r²SCAN+rVV10 run on C17H10F4N2 (P-1) finished: first-neighbor distance r(C–H) = 1.08 Å, first-neighbor distance r(C–N) = 1.28 Å, first-neighbor distance r(C–F) = 1.33 Å, shortest C–C distance = 1.37 Å
r2SCAN run on Pd3Pt4Ta2 (C2/m) finished: first-neighbor distance r(Pd–Pt) = 2.73 Å, first-neighbor distance r(Ta–Pd) = 2.75 Å, shortest Pt–Pt distance = 2.77 Å
r²SCAN+rVV10 run on Al2K3P3 (P21/m) finished: first-neighbor distance r(Al–P) = 2.34 Å, first-neighbor distance r(K–P) = 3.20 Å
r2SCAN run on Ba3Ga2Ni4 (C2/m) finished: shortest Ni–Ni distance = 2.41 Å, first-neighbor distance r(Ni–Ga) = 2.42 Å, first-neighbor distance r(Ba–Ni) = 3.09 Å
r2SCAN run on Cs2SO3 (P-3m1) finished: first-neighbor distance r(S–O) = 1.53 Å, first-neighbor distance r(Cs–O) = 2.94 Å
r2SCAN run on AsRh5Sn (P4/mmm) finished: first-neighbor distance r(Rh–As) = 2.46 Å, shortest Rh–Rh distance = 2.76 Å, first-neighbor distance r(Rh–Sn) = 2.76 Å
r2SCAN run on GeLiZn (P-6m2) finished: first-neighbor distance r(Zn–Ge) = 2.44 Å, first-neighbor distance r(Li–Zn) = 2.71 Å, first-neighbor distance r(Li–Ge) = 2.75 Å
r2SCAN run on CaHgO4Pb (P2/m) finished: first-neighbor distance r(Pb–O) = 2.14 Å, first-neighbor distance r(Hg–O) = 2.30 Å, first-neighbor distance r(Ca–O) = 2.33 Å